an interstitial O2 molecule in amorphous InGaZnO4 of low density (5.53 g/cm³) (at a site beside a void where it rests at charge 0 as a triplet O2 molecule, with O bonded to no metal, and O bonded to Zn at 2.38 Å) was studied in hybrid DFT (HSE06) (remark: a learned potential made the glass; not checked against measurements, and a related check on crystals missed; one site in one model), where its defect correlation energy U_eff equals 0.39 eV.